formula	symmetry	case	theory	result
MgCu4P2	-	(001) film, about 9 Å thick (on the ordered crystal's own axes)	DFT-PBEsol	lattice parameter a 10.02 angstrom; cell parameter along the b axis 10.02 angstrom; average nearest-neighbour interatomic distance 2.308 angstrom; thickness d from the bottommost to the topmost atom 7.826 angstrom
HgZn3SSe3	P1	Cl substituting for Se (next to 4 Zn), 1 in 12	DFT-r2SCAN	lattice parameter a 4.024 angstrom; cell parameter along the b axis 7.055 angstrom; unit-cell parameter c 7.143 angstrom; atomic volume change ΔΩ/Ω0 2.083 %
VAg3Te4	P-43m	bismuth substituting for tellurium, 6.25% Bi	DFT-r2SCAN	lattice parameter a 6.410 angstrom; average of the 4 shortest interatomic distances from the doping site 2.764 angstrom; atomic volume change ΔΩ/Ω0 0.059 %
ZrRuSi	Cc	-	DFT-r2SCAN	lattice parameter a 9.970 angstrom; cell parameter along the b axis 11.53 angstrom; unit-cell parameter c 6.688 angstrom
La2OS2	Cmc21	-	DFT-HSE06	lattice parameter a 4.077 angstrom; cell parameter along the b axis 15.47 angstrom; unit-cell parameter c 7.283 angstrom; density 5.176 g/cm^3; average nearest-neighbour interatomic distance 2.589 angstrom; shortest interatomic distance 2.343 angstrom
Pd4Mo	I4/m	-	DFT-r2SCAN	lattice parameter a 6.205 angstrom; unit-cell parameter c 3.846 angstrom
ZrPt5As	P4/mmm	Ga substituting for As, 1 in 4	DFT-r2SCAN	lattice parameter a 4.034 angstrom; unit-cell parameter c 7.118 angstrom; average of the 8 shortest interatomic distances from the doping site 2.557 angstrom; atomic volume change ΔΩ/Ω0 -0.579 %
Ag3Au12Mn	P4/mmm	-	DFT-r2SCAN	lattice parameter a 4.123 angstrom; unit-cell parameter c 16.34 angstrom